crystal, case, theory, remark, dissociation energy at 0 K [eV]
gas-phase fragmentation [Cr(CO)₅(NH₃)]⁻ (weakly associated fragments) → [Cr(CO)₄(NH₃)]⁻ + CO, -, ωB97M-V//ωB97X-D3(BJ), not checked against measurements, 1.40
the gas-phase dissociation BH(tBu)2⁻ → B(tBu)2⁻ + H, -, ωB97M-V//ωB97X-D3(BJ), not checked against measurements; a ground state's spin is unsure; more diffuse functions might bind the anion more; the ion is at best metastable, 3.99
the gas-phase dissociation GaMe2(iPr-amd)⁺ → GaMe(iPr-amd)⁺ + CH3, "iPr-amd: N,N'-diisopropylacetamidinato", ωB97M-V//ωB97X-D3(BJ), not checked against measurements, 1.09
gas-phase dissociation WHEt5⁺ (rearranged) → WHEt4⁺ (rearranged) + C2H5, -, ωB97M-V//ωB97X-D3(BJ), not checked against measurements; a ground state's spin is unsure, 2.24
the gas-phase dissociation InH2(NMe2)⁺ → InH2 + NMe2⁺ (rearranged), -, ωB97M-V//ωB97X-D3(BJ), not checked against measurements, 1.09
gas-phase dissociation WOCl4(py)⁻ → WOCl3(py) + Cl⁻, py: pyridine, ωB97M-V//ωB97X-D3(BJ), not checked against measurements; far from the other functionals, 2.12
gas-phase dissociation Hf(NMe2)3(SMe)⁻ → Hf(NMe2)2(SMe)⁻ + NMe2, -, ωB97M-V//ωB97X-D3(BJ), not checked against measurements; the ion is at best metastable, 3.55
gas-phase dissociation YCl3(py)⁺ → YCl2(py) + Cl⁺, py: pyridine, ωB97M-V//ωB97X-D3(BJ), not checked against measurements, 8.60
gas-phase dissociation VCpF⁺ → VF⁺ + Cp, -, ωB97M-V//ωB97X-D3(BJ), "not checked against measurements; unsure, as CCSD(T) disagrees", 4.61
the gas-phase dissociation MnCp(C2Me2)(CO)⁺ → Mn(C2Me2)(CO)⁺ + Cp, C2Me2: 2-butyne, ωB97M-V//ωB97X-D3(BJ), not checked against measurements; a ground state's spin is unsure, 2.71
gas-phase dissociation VCl3(OtBu)⁻ → VCl2(OtBu) + Cl⁻, -, ωB97M-V//ωB97X-D3(BJ), not checked against measurements, 2.85
the gas-phase dissociation SeCl(NHtBu)⁻ (in loosely held pieces) → SeCl + NHtBu⁻, -, ωB97M-V//ωB97X-D3(BJ), not checked against measurements, 3.63
gas-phase dissociation Si(NMe2)3(OEt)⁺ → Si(NMe2)2(OEt) + NMe2⁺ (rearranged), -, ωB97M-V//ωB97X-D3(BJ), not checked against measurements, 2.88
gas-phase dissociation CoCp(SMe2)⁺ → Co(SMe2) + Cp⁺, -, ωB97M-V//ωB97X-D3(BJ), not checked against measurements; a ground state's spin is unsure, 6.19
gas-phase dissociation SiH(NMe2)2⁺ → SiH(NMe2) + NMe2⁺ (rearranged), -, ωB97M-V//ωB97X-D3(BJ), not checked against measurements, 2.50
gas-phase dissociation AlCl2(hmds)⁺ → AlCl2 + hmds⁺ (rearranged), hmds: bis(trimethylsilyl)amido, ωB97M-V//ωB97X-D3(BJ), not checked against measurements, 2.00